Computed values

* C6Cl4O2 in P21/c, +0.75% biaxial strain in the (001) plane: HSE06+D3 (remark: doubtful) CBM effective mass 4.69 m_0
* SnSeO5 in C2/c, at 1.5 GPa: r2SCAN CBM effective mass 0.45 m_0
* SnZrO3 in Amm2: PBEsol CBM effective mass 0.36 m_0
* brannerite-type zinc metavanadate, ε_[001] = +2%, uniaxial: HSE06 (remark: doubtful) CBM effective mass 1.76 m_0
* ilmenite zinc tin trioxide, ε_[0001] = -3%, uniaxial: mBJ CBM effective mass 0.31 m_0
* HP1-SiS2 in P21/c, -3.6% uniaxial strain along [001]: r2SCAN+D3(BJ) CBM effective mass 0.62 m_0
* Cu3NO3Se in R3c: vdW-DF-cx CBM effective mass 0.83 m_0
* MgTiN2 in R-3m: HSE06 CBM effective mass 0.43 m_0
* CaLiBi in P4/nmm: PBEsol (remark: doubtful) CBM effective mass 0.83 m_0
* ZnGa2SnO6 in R3: r2SCAN CBM effective mass 0.23 m_0
* SnH8 in I-4m2, under an applied pressure of 1 GPa: GLLB-SC CBM effective mass 0.52 m_0
* SiP2O6F2 in P-3, -1.5% biaxial strain in the (0001) plane: LDA CBM effective mass 0.89 m_0
* carbon disulphide in P4_2/mnm: r2SCAN+D3(BJ) (remark: doubtful) CBM effective mass 1.51 m_0
* LiTiIrSn in F-43m: PBEsol CBM effective mass 0.88 m_0
* γ-magnesium dihydride in Pbcn: vdW-DF3-opt2 CBM effective mass 0.52 m_0
* BaGe3O4 in P-62c, (10-10) plane strained biaxially by +0.8%: PBEsol CBM effective mass 0.49 m_0
* C24H16S2 in P2_1/c: r2SCAN+D3(BJ) (remark: doubtful: the cell isn't fully relaxed) CBM effective mass 1.89 m_0
* CsLi2Cl3 in P-4m2, on the lattice of CsLi2Br3: HSE06 CBM effective mass 0.45 m_0
* C14H8O2 in P21/c: r2SCAN+D3(BJ) CBM effective mass 2.87 m_0
* KMgBiF6 in P312, at 3 GPa: TASK CBM effective mass 1.83 m_0
* NaFeAlH6 in P312, +0.75% biaxial strain in the (0001) plane: PBEsol CBM effective mass 1.06 m_0
* Xe in Im-3m, +2.4% shear strain between [001] and [110]: r2SCAN CBM effective mass 0.46 m_0
* manganous pyrophosphate in P2_1/c: SCAN CBM effective mass 0.44 m_0
* Ti3Ni3GeSi2 in Imm2: LDA (remark: doubtful) CBM effective mass 0.88 m_0
* K2CdSnI6 in R3, (0001) plane strained biaxially by +2%: MGGAC CBM effective mass 0.38 m_0
* lithium selenogallate in I-42d: r2SCAN CBM effective mass 0.28 m_0
* InGa4P2As3 in Imm2, (001) plane strained biaxially by -3%: r2SCAN CBM effective mass 0.08 m_0
* ordered GeS0.25Se0.75 in Pm, +2% axial strain along [010] at fixed cross-section: mBJ (remark: doubtful) CBM effective mass 0.32 m_0
* Sb4SeSTe4 in Pm: r2SCAN+D3(BJ) CBM effective mass 0.22 m_0
* Mg6GeO8 in Fm-3m, +1.6% (001) biaxial strain, out-of-plane dimension fixed: r2SCAN CBM effective mass 0.37 m_0
* RbNaZnSe2 in C2/c, constrained to the RbNaZnS2 lattice: r2SCAN CBM effective mass 0.24 m_0
* SnPt2S3Se3 in P3m1, (0001) plane strained biaxially by -0.8%: LDA CBM effective mass 0.46 m_0